Computed values

With r2SCAN+rVV10, we obtain for the Tl2CuVSe4(10-1) surface (C2) a surface energy per unit area of 0.27 J/m2.

With r2SCAN, we obtain for the SrZn2(121) surface (Imma) a surface energy per unit area of 0.70 J/m2.

Calculations on the Ta3NbNi2(111) surface (Fmm2) (spin-restricted) with r2SCAN yield a surface energy per unit area of 2.89 J/m2.

Calculations on the ScFeOs2Al2(10-10) surface (P-3m1) with r2SCAN yield a surface energy per unit area of 2.25 J/m2.

With r2SCAN, we obtain for the Os2GeSi(20-1) surface (P2_1) a surface energy per unit area of 2.19 J/m2.

Calculations on the YAu3(100) surface (Pmmn) with r2SCAN yield a surface energy per unit area of 1.02 J/m2.

With r2SCAN, we obtain for the Ni2As(131) surface (Cmc2_1) (spin-restricted) a surface energy per unit area of 1.19 J/m2.

Calculations on the K14Zn3As6O(0001) surface (R-3) with r2SCAN+rVV10 yield a surface energy per unit area of 0.23 J/m2.

With r2SCAN, we obtain for the LuTi2N2(103) surface (Immm) a surface energy per unit area of 1.52 J/m2.

Calculations on the LiBiMgO4(112) surface (P4_122) with r2SCAN+rVV10 (remark: may be polar) yield a surface energy per unit area of 1.42 J/m2.

Calculations on the (01-15) surface of CaScHf2N4 (R-3m) with r2SCAN yield a surface energy per unit area of 1.72 J/m2.

Calculations on the (10-10) surface of Hf2AlC MAX phase (P63/mmc) with r2SCAN yield a surface energy per unit area of 1.97 J/m2.

Calculations on the beta-Li3N(10-11) surface (P6_3/mmc) with r2SCAN yield a surface energy per unit area of 0.81 J/m2.

With r2SCAN, we obtain for the (311) surface of cubic BAs (F-43m) (remark: may be polar) a surface energy per unit area of 1.94 J/m2.

With r2SCAN, we obtain for the Na2LaNdTe4(31-1) surface (Cm) a surface energy per unit area of 0.33 J/m2.

With r2SCAN+rVV10, we obtain for the (110) surface of SiSe2 (I-42d) a surface energy per unit area of 0.67 J/m2.